## amorphous oxide with a metal composition of In:Ga:Zn = 10:1:1, O atom (of a hydroxyl; neighbours Zn at 1.98 Å (which has 5 O), Zn at 2.11 Å (4 O), In at 2.28 Å (5 O); H at 0.994 Å; 0.99 Å from the defect) at an O vacancy holding two H (charge +2; as one H on metal and a hydroxyl; the missing O was bonded to 2 In, 1 Ga and 1 Zn; nearest metals In at 2.1 Å, Zn at 2.2 Å, In at 2.2 Å, Ga at 2.4 Å and Ga at 3.7 Å)
DFT-r2SCAN results
remark: such values missed their lab check; a learned potential made the glass
¹⁷O quadrupolar coupling constant C_Q: -5.02 MHz
electric-field-gradient (EFG) asymmetry η: 0.76

## amorphous In-Ga mixed oxide with a molar In-to-Ga ratio of 3:1, O atom (bonded to 2 In and 1 Ga at 1.84 to 2.38 Å), pristine, quenched model 1
LAK on r2SCAN geometries results
remark: such values missed their lab check; a learned potential made the glass
¹⁷O quadrupolar coupling constant C_Q: 4.85 MHz

## amorphous oxide with a metal composition of In:Ga:Zn = 2:2:1, O atom (bonded to 1 In, 2 Ga and 1 Zn at 1.87 to 2.24 Å), pristine, quenched model 3
HSE06 on r2SCAN geometries results
remark: such values missed their lab check; a learned potential made the glass
¹⁷O quadrupolar coupling constant C_Q: 3.60 MHz

## amorphous oxide with a metal composition of In:Ga:Zn = 1:2:1, O atom (bonded to 1 In, 1 Ga and 2 Zn at 1.87 to 2.36 Å), pristine, quenched model 2
DFT-r2SCAN results
remark: such values missed their lab check; a learned potential made the glass
¹⁷O quadrupolar coupling constant C_Q: -2.49 MHz
electric-field-gradient (EFG) asymmetry η: 0.84